We ran RPBE//r2SCAN+rVV10 on the etch step (*CH2)SiF2(CH3) + HCl(g) → *CH3 + SiClF2(CH3)(g) (HCl breaking the last Si-C back bond) on OH-terminated SiO2(101) (α-cristobalite, single silanols, 4.9 OH nm⁻²) (1.63 nm² cell) (remark: r2SCAN+rVV10 missed its lab check on barriers) and found that its activation energy Ea with respect to the adsorbed reactant state is 1.91 eV, its saddle-point energy relative to the separated-reactant asymptote is 1.82 eV and its transition-state energy relative to the adsorbed products is 2.64 eV.